Calculated properties

Calculations on triclinic CrC16S7F48 (P1, No. 1) with r²SCAN+rVV10 yield an enthalpy of formation of -1.20 eV atom⁻¹.

Calculations on rhombohedral Hg3(BF4)2F4 (R-3, No. 148) with HSE06+D3 yield an enthalpy of formation of -2.20 eV atom⁻¹.

With PBEsol, we obtain for purple plague (AuAl2) (Fm-3m, No. 225) an enthalpy of formation of -0.45 eV atom⁻¹. Experiment gives it a formation enthalpy of -30.2 kcal/mol (298 K).

Calculations on monoclinic Ni2Zn14Si17P31 (P2, No. 3) with r2SCAN yield an enthalpy of formation of -0.36 eV atom⁻¹.

With r2SCAN, we obtain for triclinic Na2Li2Sr2CaSi2N6 (P1, No. 1) an enthalpy of formation of -0.94 eV atom⁻¹.

Calculations on hexagonal Ta3InC2 (P6_3/mmc, No. 194) with r2SCAN yield an enthalpy of formation of -0.57 eV atom⁻¹.

With r²SCAN+rVV10, we obtain for C3H10PO3N (P21) an enthalpy of formation of -0.70 eV atom⁻¹.

Calculations on WC-type ZrTe with r²SCAN+rVV10 yield an enthalpy of formation of -1.07 eV atom⁻¹.

With r2SCAN, we obtain for orthorhombic TiRu2OsAl2 (Cmmm, No. 65) an enthalpy of formation of -0.73 eV atom⁻¹.

Calculations on monoclinic ZnAl2SiN4 (Pc, No. 7) with r2SCAN yield an enthalpy of formation of -1.29 eV atom⁻¹.

Calculations on monoclinic Bi2MoO5Cl2 (P2/c, No. 13) with r²SCAN+rVV10 yield an enthalpy of formation of -1.68 eV atom⁻¹.

Calculations on monoclinic Ba7Bi8TeCl40 (P2, No. 3) (no spin) with HSEsol yield an enthalpy of formation of -1.60 eV atom⁻¹.